DFT results

We ran DFT (r2SCAN) on Sc2Au2In (space group P4/mbm) and found that its net moment is 0.00 μB per atom.
We ran HSEsol on RbLuHfO4 (space group P21/c) and found that its net moment is 0.00 μB per atom.
We ran DFT-PBE on Ta4W4Os (space group C2/m) and found that its net moment is 0.00 μB per atom.
When Ba3CdZr4O12 (space group R3) is calculated with DFT (r2SCAN), the net moment is 0.00 μB per atom.
When NaVCl3 (space group P6322) is calculated with DFT-PBE, the net moment is 0.00 μB per atom.
When Mn12F23 (space group P1) is calculated with r²SCAN+U+rVV10, the net moment is 0.00 μB per atom.
We ran r²SCAN+rVV10 on K3OI (space group Pm-3m) and found that its net moment is 0.00 μB per atom.
We ran r²SCAN+rVV10 on Cs2HgFeCl6 (space group Fm-3m) and found that its net moment is 0.41 μB per atom.
When La2MnGaO6 (space group P21/c) is calculated with r²SCAN+U+rVV10 (remark: the magnetic order is undecided), the net moment is 0.00 μB per atom.
We ran r²SCAN+rVV10 on CoFe3O6 (space group R3) and found that its net moment is 0.50 μB per atom.
When La2ThAl3 (space group P63/mmc) is calculated with DFT (r2SCAN), the net moment is 0.00 μB per atom.
We ran DFT-PBE on ScPtGa (space group Pnma) and found that its net moment is 0.00 μB per atom.